scalar-relativistic LDA gives a neutral Al atom interacting with a neutral P atom in vacuum (vs. Ecm, classical scattering on the repulsive part of V(r), lowest state found) (remark: not checked against measurements) a transport cross section at 100 eV of 2.68 Å², a transport cross section at 300 eV of 1.44 Å², a transport cross section at 1000 eV of 0.669 Å² and a transport cross section at 3000 eV of 0.265 Å².

scalar-relativistic MP2 gives a neutral Ar atom interacting with a neutral Y atom in vacuum (vs. Ecm, classical scattering on the repulsive part of V(r), lowest state found) (remark: not checked against measurements) a transport cross section at 100 eV of 4.40 Å², a transport cross section at 300 eV of 2.54 Å², a transport cross section at 1000 eV of 1.23 Å² and a transport cross section at 3000 eV of 0.585 Å².

scalar-relativistic PBE0 predicts that a neutral H atom interacting with a neutral W atom in vacuum (vs. Ecm, classical scattering on the repulsive part of V(r), lowest state found) (remark: not checked against measurements) has a transport cross section at 100 eV of 1.19 Å², a transport cross section at 300 eV of 0.582 Å², a transport cross section at 1000 eV of 0.225 Å² and a transport cross section at 3000 eV of 0.0834 Å².

scalar-relativistic PBE0 predicts that a neutral Pd atom interacting with a neutral Pb atom in vacuum (vs. Ecm, classical scattering on the repulsive part of V(r), lowest state found) (remark: not checked against measurements) has a transport cross section at 100 eV of 5.75 Å², a transport cross section at 300 eV of 3.79 Å², a transport cross section at 1000 eV of 2.18 Å² and a transport cross section at 3000 eV of 1.22 Å².